DFT results

crystal; symmetry; case; theory; remark; change in the work function from the clean surface's [eV]
cubic Mo (molybdenum); Im-3m, No. 229; solute Ga on the (110) surface, substitutional Ga on a mid-terrace top-layer Mo site of unreconstructed vicinal (5 4 -1), 11.5 Å wide terraces, one Ga every 8.1 Å along the [1-11] step direction; DFT-PBEsol; converged only to about 0.04 eV; 0.00